Computed values

According to DFT-r2SCAN, the MoSi2/Ge(110) interface has an interface energy per unit area of 1.63 J/m2.
At the r²SCAN+rVV10 level, orthorhombic YCrO3(001) deposited on cubic Si(110) shows a W_sep of 2.18 J/m2, a minimum atom–atom distance between film and substrate of 1.75 angstrom and an interface dipole potential step ΔV of -1.75 eV.
According to r²SCAN+rVV10 with HSE06 band edges, 1L-Mg(OH)2/1L-MoSTe has a conduction-band offset (Mg(OH)2 minus MoSTe) of 2.24 eV.
According to r²SCAN+rVV10 with HSE06 band edges, a hexagonal MoTe2(0001)/t-HfO2(001) stack, fit 2 has a valence-band offset (MoTe2 minus HfO2) of 3.79 eV and a conduction-band offset (MoTe2 minus HfO2) of -1.31 eV.
At the r²SCAN+rVV10 level, orthorhombic TiGe2(111) deposited on hexagonal MgB2(0001), fit 3 shows a W_sep of 2.50 J/m2, a minimum atom–atom distance between film and substrate of 1.92 angstrom and an interfacial contact potential of -1.27 eV.
According to r²SCAN with HSE06 band edges, the Ti/Si(100) interface has a Schottky barrier Φn of 0.324 eV and a Schottky barrier Φp of 0.795 eV. When Ti on Si is measured, the Schottky barrier for electrons is 0.5 eV (n+ Si contact) and the Schottky barrier for holes is 0.61 eV (300 K).
At the r²SCAN+rVV10 level, Rh(001) on top of corundum-type Al2O3(01−12) (remark: this method failed a lab check: a work of adhesion's change between two substrates) shows a W_sep of 1.81 J/m2, an interfacial work of adhesion (bounded above by 2γ of the metal) of 1.81 J/m2 and a contact angle of 114 degrees.
According to r²SCAN+rVV10, tetragonal LaCuOS(001) deposited on cubic ZnTe(100) has a W_sep of 1.00 J/m2, a minimum atom–atom distance between film and substrate of 2.31 angstrom and an interface dipole potential step ΔV of -0.373 eV.
According to DFT-r2SCAN, La8GeP5 (I-4) has a maximum on-site magnetic moment of 0.04 μ_B, a Js of 0.02 T and a magnitude of the spin polarization at the Fermi level of 3 %.
At the r²SCAN+rVV10 level, face-centered cubic Pb(111) deposited on tetragonal AuI(001) (remark: this method failed a lab check: work of separation) shows a W_sep of 0.324 J/m2.
According to r²SCAN+rVV10, R3m InSe(0001) on F-43m GaAs(111)B has a W_sep of 0.350 J/m2, a minimum atom–atom distance between film and substrate of 2.54 angstrom and an interface dipole potential step ΔV of -0.593 eV.
According to r²SCAN+rVV10 with HSE06 band edges, an orthorhombic Ag2SO4(011)/cubic GaAs(110) stack has a valence-band offset (Ag2SO4 minus GaAs) of -2.36 eV and a conduction-band offset (Ag2SO4 minus GaAs) of -0.504 eV.